First-principles data

crystal; symmetry; case; method; tensile surface stress averaged over directions [N/m]
CoNiAs4; P2/m; (100) surface, ending in half a plane of Ni over As; DFT (r2SCAN); 0.7
B33 HfNi; Cmcm; (001) slab, terminated by HfNi over HfNi; DFT (r2SCAN); 1.7